First-principles data

compound  functional  DOS-weighted average of E − EF over occupied Sb 5s states [eV]  5p-projected electron count per Sb site in the occupied bands  DOS-weighted average of E − EF over occupied Sb 5p states [eV]
MgAgAs-type YbPdSb  r²SCAN  -9.28  3.5  -2.43